{"formula": "X2-Y2SiO5", "sg": "C2/c", "xc": "r2SCAN meta-GGA", "total magnetic moment per atom [μB per atom]": 0.00}
{"formula": "Ca2PbTiO6", "sg": "P2_1/c", "xc": "r2SCAN meta-GGA", "total magnetic moment per atom [μB per atom]": 0.00}
{"formula": "TiW", "sg": "Pm-3m", "xc": "r2SCAN meta-GGA", "total magnetic moment per atom [μB per atom]": 0.00}
{"formula": "Ru2ZnAl", "sg": "Fm-3m", "xc": "r2SCAN meta-GGA", "remark": "the magnetic order is undecided", "total magnetic moment per atom [μB per atom]": 0.29}